Computed values

PBE predicts that zinc-blende BeS (F-43m, no. 216) ([111] axis strained uniaxially by +1.5%) has an energy relative to the unstrained cell of 1.733 meV/atom and a uniaxial stress, positive in tension of 2.772 GPa.

PET-MAD-S 1.6 (machine-learned potential) gives TiSiC2 (P-4m2) (-2.4% biaxial strain in the (110) plane, other dimensions held) an energy relative to the unstrained cell of 18.19 meV/atom and a mean in-plane stress, positive in tension of -10.92 GPa.